Calculated properties

According to r2SCAN+U, ZnV2O6 (I41/amd) has a formation energy of -2.17 eV per atom. According to r2SCAN+U+rVV10, CrCo3I8 (C2/m, no. 12) has a formation energy of -0.34 eV per atom.